DFT results

Sr2OTe (R-3m) by PBE (remark: doubtful) => static permittivity 35.7
rhombohedral TaSi$_4$C$_5$ (R3m, #160) by PBE => energy of formation -0.11 eV/atom
SnSi4Ge5 (I-4m2), -3.6% biaxial strain in the (001) plane by PBE (remark: doubtful: the gap is so narrow that the bands may be crossed or inverted) => calculated smallest direct gap 0.366 eV
rhombohedral elemental bismuth by r²SCAN+rVV10 => calculated band gap 0.00 eV; vs expt.: smallest direct gap 0.01 eV (semimetal, gap at L point, approximate)
trigonal Ga$_3$AlN$_3$Sb (P3m1, #156) by PET-OMAD-S (machine-learned potential) (remark: without LO-TO splitting) => top optical phonon 691 cm-1
Cs3Mn2NiO6 (P1) by r²SCAN => net moment 0.25 μB/atom
orthorhombic Hf$_3$Nb$_4$ (Fmm2, #42) by PET-OMat-S (machine-learned potential) => volume 19.9 Å³/atom
trigonal MgZnPI (P3m1, #156), at 8 GPa by PBE+D3 => volume 23.2 Å³/atom
TaNb5 (P2/m) by RPBE => density of states within about 0.2 eV of the Fermi level 1.398 states/eV per atom
monoclinic Ag$_3$CuNi$_2$Sn$_2$ (Pm, #6), +1% uniaxial strain along [001] by PBEsol (remark: doubtful: the average over energy may be far from the value at the Fermi level itself, and can even change the other way) => density of states within about 0.2 eV of the Fermi level 0.436 states/eV per atom
hexagonal Zn$_2$InGaO$_5$ (P6$_3$/mmc, #194), +4.5% biaxial strain in the (0001) plane by PBE => hole mass (harmonic mean over directions) 6.628 m_e, energy relative to the unstrained cell 31.02 meV/atom, mean in-plane stress, positive in tension 8.386 GPa
orthorhombic AlB$_2$N$_2$P (Imm2, #44) by r²SCAN => density of states within about 0.2 eV of the Fermi level 0.091 states/eV per atom